Calculated properties

compound	symmetry	system	method	remark	isotropic hyperfine parameter a of ¹⁸⁹Os [MHz]
cubic In₂O₃	-	Os_In, charge +3, spin 1, on the In site with 6 O at a mean 2.19 Å, about C2 symmetry, nucleus: Os with 6 O at 1.85 to 2.08 Å, part of the defect and with the most spin	DD-PBE0 on HSE06 geometries	transition-metal guests' couplings missed their lab check; much of the isotropic part may be the PAW potential's error; the PAW potential made test molecules' isotropic parts too large; the orbital term is left out, and may be large; the isotropic part lacks core polarization	-314
monoclinic ZrO₂	-	Os_Zr, charge +3, spin 1/2, about C1 symmetry, nucleus: Os with 7 O at 1.82 to 2.20 Å, part of the defect and with the most spin	HSE	transition-metal guests' couplings missed their lab check; much of the isotropic part may be the PAW potential's error; the PAW potential made test molecules' isotropic parts too large; the orbital term is left out, and may be large; the isotropic part lacks core polarization; in a test radical the isotropic part was over 25% off the all-electron value	-293
B4 ZnO	-	Os_Zn, charge +3, spin 1/2, about Cs symmetry, nucleus: Os with 5 O at 1.79 to 2.07 Å, part of the defect and with the most spin	HSE	transition-metal guests' couplings missed their lab check; much of the isotropic part may be the PAW potential's error; the PAW potential made test molecules' isotropic parts too large; the orbital term is left out, and may be large; the isotropic part lacks core polarization; in a test radical the isotropic part was over 25% off the all-electron value	-312
zinc-blende GaP	-	Os_Ga, charge 0, spin 1/2, about C3v symmetry, nucleus: Os with 4 P at 2.27 to 2.30 Å, part of the defect and with the most spin	PBEsol on HSE06 geometries	transition-metal guests' couplings missed their lab check; much of the isotropic part may be the PAW potential's error; the PAW potential made test molecules' isotropic parts too large; the orbital term is left out, and may be large; the isotropic part lacks core polarization	-29.6
wurtzite AlN	P6₃mc, no. 186	Os_Al, charge 0, spin 1/2, about Cs symmetry, nucleus: Os with 4 N at 2.00 to 2.14 Å, part of the defect and with the most spin	PBEsol on HSE06 geometries	transition-metal guests' couplings missed their lab check; much of the isotropic part may be the PAW potential's error; the PAW potential made test molecules' isotropic parts too large; the orbital term is left out, and may be large; the isotropic part lacks core polarization	-52.9